Simulation summary

Crystal; Space group; Theory; Remark; Elastic Debye temperature [K]
FeCo2Pd3; Cm; SevenNet-0 (machine-learned potential); doubtful: it relaxed to a cell whose proportions differ from the given one's by over 8%; 281.9
Si3GeSn2; I-4m2; PBEsol; -; 352.4
Sn₂SiGeO₈; Imm2, #44; MACE-MPA-0 (machine-learned potential); -; 595.4
Si₂SnC; P31m, #157; r2SCAN; -; 529.6
PtPd₃S₄; Fmmm, #69; r2SCAN; -; 236.1
LuInGaAlO6; Cm; SevenNet-0 (machine-learned potential); -; 422.8
Al₂AsPO₈; I4̄, #82; MACE-MPA-0+D3(BJ) (machine-learned potential); -; 362.9
CuAu-ordered GaAlN₂; -; PET-OMat-S (machine-learned potential); -; 736.1
CaSiGe; R3m, #160; LDA; -; 432.5
RbAlHf2SO5; Pmmm; SevenNet-l3i5+D3(BJ) (machine-learned potential); -; 446.7
SnMg₂SiN₄; P2₁, #4; SevenNet-0 (machine-learned potential); -; 591.6
Ca₆Ge₂SO; Fm3̄m, #225; SevenNet-0 (machine-learned potential); -; 323.6